At the r²SCAN level, a free-standing 1.71 nm diameter [100] nanowire of NiAl (space group Pm-3m) (56 atoms per repeat, as Al28Ni28) (remark: not checked against measurements) shows an excess energy with respect to bulk at 0 K of 0.388 eV/atom and an excess energy per unit nominal surface area at 0 K of 2.27 J m-2.
According to PBEsol on rescaled r2SCAN geometries, an isolated [100] nanowire with a diameter of 1.21 nm, made of NiSi₂ (space group Fm3̄m) (Ni₁₆Si₃₂ per period, 48 atoms in total) (remark: not checked against measurements) has an excess energy with respect to bulk at 0 K of 0.432 eV/atom and an excess energy per unit nominal surface area at 0 K of 1.61 J m-2.
According to PBEsol on rescaled r2SCAN geometries, an isolated [110] nanowire with a diameter of 1.09 nm, made of Nb (space group Im3̄m) (periodic cell containing 24 atoms) (remark: not checked against measurements) has an excess energy with respect to bulk at 0 K of 1.063 eV/atom and an excess energy per unit nominal surface area at 0 K of 2.59 J m-2.
According to RPBE on rescaled r2SCAN geometries, a freestanding 0.45-nm-thick (112)-oriented thin film of NbAs (space group I4₁md) (4 atomic planes, top and bottom surfaces differ, upper one terminated by Nb) (remark: not checked against measurements) has an excess energy with respect to bulk at 0 K of 0.591 eV/atom and an excess energy per unit nominal surface area at 0 K of 1.19 J m-2.
At the RPBE on rescaled r2SCAN geometries level, an isolated [100] nanowire with a diameter of 1.19 nm, made of TiN (space group Fm3̄m) (Ti₂₅N₂₅ per period, 50 atoms in total) (remark: not checked against measurements) shows an excess energy with respect to bulk at 0 K of 0.257 eV/atom and an excess energy per unit nominal surface area at 0 K of 1.27 J m-2.
At the PBEsol on rescaled r2SCAN geometries level, an isolated [110] nanowire with a diameter of 1.2 nm, made of AlRh (space group Pm3̄m) (Al₁₈Rh₁₈ per period, 36 atoms in total) (remark: not checked against measurements) shows an excess energy with respect to bulk at 0 K of 0.724 eV/atom and an excess energy per unit nominal surface area at 0 K of 2.64 J m-2.
At the RPBE on rescaled r2SCAN geometries level, a freestanding 0.51-nm-thick (111)-oriented thin film of CoSi (space group P2₁3) (8 atomic planes, top and bottom surfaces differ, upper one terminated by Co and cut 0.71 Å above the nearest underlying Si plane) (remark: not checked against measurements) shows an excess energy with respect to bulk at 0 K of 0.540 eV/atom and an excess energy per unit nominal surface area at 0 K of 2.01 J m-2.
According to RPBE on rescaled r2SCAN geometries, a free-standing 0.98 nm diameter [100] nanowire of TaP (space group I41md) (16 atoms per repeat, as Ta8P8) (remark: not checked against measurements) has an excess energy with respect to bulk at 0 K of 0.861 eV/atom and an excess energy per unit nominal surface area at 0 K of 2.12 J m-2.
At the r2SCAN on rescaled PBEsol geometries level, a freestanding 1.19-nm-thick (0001)-oriented thin film of Co (space group P6₃/mmc) (6 monolayers) (remark: not checked against measurements) shows an excess energy with respect to bulk at 0 K of 0.239 eV/atom and an excess energy per unit nominal surface area at 0 K of 2.17 J m-2.
At the r²SCAN level, a free-standing 0.9 nm thick (010) film of PtSi (space group Pnma) (5 atomic layers) (remark: not checked against measurements) shows an excess energy with respect to bulk at 0 K of 0.326 eV/atom and an excess energy per unit nominal surface area at 0 K of 1.56 J m-2.
At the PBEsol on rescaled r2SCAN geometries level, a free-standing 0.95 nm diameter [100] nanowire of PtAl (space group P213) (24 atoms per repeat, as Al12Pt12) (remark: not checked against measurements) shows an excess energy with respect to bulk at 0 K of 0.765 eV/atom and an excess energy per unit nominal surface area at 0 K of 2.02 J m-2.
According to PBEsol on rescaled r2SCAN geometries, a freestanding 2.29-nm-thick (110)-oriented thin film of Rh (space group Fm3̄m) (17 monolayers) (remark: not checked against measurements) has an excess energy with respect to bulk at 0 K of 0.211 eV/atom and an excess energy per unit nominal surface area at 0 K of 2.84 J m-2.
At the RPBE on rescaled r2SCAN geometries level, an isolated [21̄1̄0] nanowire with a diameter of 0.58 nm, made of Pd₂Si (space group P6̄2m) (Pd₈Si₄ per period, 12 atoms in total) (remark: not checked against measurements; partly reconstructed from the ideal cut) shows an excess energy with respect to bulk at 0 K of 0.802 eV/atom and an excess energy per unit nominal surface area at 0 K of 1.28 J m-2.
At the r²SCAN level, an isolated [110] nanowire with a diameter of 1.02 nm, made of Cu (space group Fm3̄m) (periodic cell containing 18 atoms) (remark: not checked against measurements) shows an excess energy with respect to bulk at 0 K of 0.501 eV/atom and an excess energy per unit nominal surface area at 0 K of 1.79 J m-2.
According to r²SCAN, an isolated [001] nanowire with a diameter of 1.35 nm, made of Al₂Cu (space group I4/mcm) (Al₃₂Cu₁₆ per period, 48 atoms in total) (remark: not checked against measurements; partly reconstructed from the ideal cut) has an excess energy with respect to bulk at 0 K of 0.359 eV/atom and an excess energy per unit nominal surface area at 0 K of 1.35 J m-2.
According to RPBE on rescaled r2SCAN geometries, a freestanding 0.47-nm-thick (100)-oriented thin film of Mo (space group Im3̄m) (3 monolayers) (remark: not checked against measurements) has an excess energy with respect to bulk at 0 K of 1.345 eV/atom and an excess energy per unit nominal surface area at 0 K of 3.21 J m-2.
At the r²SCAN level, a freestanding 0.42-nm-thick (110)-oriented thin film of AlTi (space group P4/mmm) (slab of 3 atomic layers with two Al-terminated surfaces, Miller indices based on the 4-atom cell) (remark: not checked against measurements) shows an excess energy with respect to bulk at 0 K with metallic aluminum as the reference for surplus atoms of 0.636 eV/atom and an E_excess/A_nominal at 0 K (surplus atoms vs. metallic Al) of 1.34 J m-2.
According to r²SCAN, a freestanding 1.95-nm-thick (001)-oriented thin film of WSi₂ (space group I4/mmm) (15 atomic planes, both surfaces ending in Si 1.29 Å above the adjacent W plane as cut) (remark: not checked against measurements) has an excess energy with respect to bulk at 0 K of 0.230 eV/atom and an excess energy per unit nominal surface area at 0 K of 2.68 J m-2.
According to r²SCAN, a freestanding 1.83-nm-thick (111)-oriented thin film of W (space group Im3̄m) (20 monolayers) (remark: not checked against measurements) has an excess energy with respect to bulk at 0 K of 0.416 eV/atom and an excess energy per unit nominal surface area at 0 K of 3.82 J m-2.
According to RPBE on rescaled r2SCAN geometries, an isolated [110] nanowire with a diameter of 1.47 nm, made of Al (space group Fm3̄m) (periodic cell containing 30 atoms) (remark: not checked against measurements) has an excess energy with respect to bulk at 0 K of 0.237 eV/atom and an excess energy per unit nominal surface area at 0 K of 0.85 J m-2.
According to RPBE on rescaled r2SCAN geometries, an isolated [21̄1̄0] nanowire with a diameter of 0.95 nm, made of MoP (space group P6̄m2) (Mo₈P₈ per period, 16 atoms in total) (remark: not checked against measurements) has an excess energy with respect to bulk at 0 K of 0.827 eV/atom and an excess energy per unit nominal surface area at 0 K of 2.16 J m-2.
According to RPBE on rescaled r2SCAN geometries, a free-standing 1.17 nm thick (11-20) film of TaN (space group P-6m2) (8 atomic layers) (remark: not checked against measurements) has an excess energy with respect to bulk at 0 K of 0.330 eV/atom and an excess energy per unit nominal surface area at 0 K of 2.83 J m-2.
According to RPBE on rescaled r2SCAN geometries, a free-standing 0.8 nm diameter [100] nanowire of Al3Sc (space group Pm-3m) (12 atoms per repeat, as Al9Sc3) (remark: not checked against measurements) has an excess energy with respect to bulk at 0 K of 0.822 eV/atom and an excess energy per unit nominal surface area at 0 K of 1.50 J m-2.
According to PBEsol on rescaled r2SCAN geometries, a freestanding 0.55-nm-thick (100)-oriented thin film of IrSi (space group Pnma) (6 atomic planes, both surfaces ending in Si 1.00 Å above the adjacent Ir plane as cut) (remark: not checked against measurements) has an excess energy with respect to bulk at 0 K of 0.898 eV/atom and an excess energy per unit nominal surface area at 0 K of 2.84 J m-2.